First-principles data

With MS2, we obtain for ordered Hf₀.₆Zr₀.₄N [R-3m] a density of states within about 0.2 eV of the Fermi level of 0.322 states/eV per atom.
With PBE, we obtain for CoAg₃ [R-3m] a net magnetic moment of 0.44 μB/atom.
Calculations on strontium orthoplumbate [Pbam] (+1.5% uniaxial strain along [100], other dimensions held) with PET-OMat-S (machine-learned potential) yield an energy relative to the unstrained cell of 1.928 meV/atom and a uniaxial stress, positive in tension of 2.477 GPa.
Calculations on Ge₅Si₇ [P3m1] (+2% uniaxial strain along [1-100]) with PBEsol yield a volume of 21.4 Å³/atom.
Calculations on ScAlN2 [P4/mmm] with rSCAN yield an elastic constant C33 of 412.7 GPa and an elastic constant C44 of 219.6 GPa.
Calculations on TiWAl₂Co₂ [Pm] with PBE yield a density of states within about 0.4 eV of the Fermi level of 1.068 states/eV per atom and an energy relative to the Imm2 order of 19.46 meV/atom.
With r2SCAN, we obtain for cubic barium titanium oxide (-1.5% biaxial strain in the (001) plane) a hole mass (harmonic mean over directions) of 1.125 m_e.
With r2SCAN+D3(BJ)-ATM, we obtain for BiSbTe₃ [C2/m] (remark: doubtful: it includes the strain energy of another functional's geometry) a formation energy of -0.13 eV/atom.
With HSE06@PBE, we obtain for ordered In₀.₅Ga₀.₅S [P-6m2] (-3% uniaxial strain along [0001]) a theoretical smallest direct gap of 1.597 eV.
Calculations on Si₅C₃Ge₂ [R3m] with PW91 yield a density of states within about 0.2 eV of the Fermi level of 0.229 states/eV per atom.
With PBE+D3(BJ), we obtain for WSSe [P-3m1] (remark: doubtful: the gap is so narrow that the bands may be inverted) a mean electron effective mass of 0.67 m_e.
With PBEsol, we obtain for FeNiB₂ [Amm2] (+2.25% shear strain between [001] and [010]) a net magnetic moment of 0.23 μB/atom.